Computed values

r2SCAN gives Sr3MoTe5 (space group P-62m) a ΔHf of -1.28 eV per atom.
r2SCAN+U predicts that Ni2Al2O5 (space group No. 12) has a ΔHf of -2.41 eV per atom.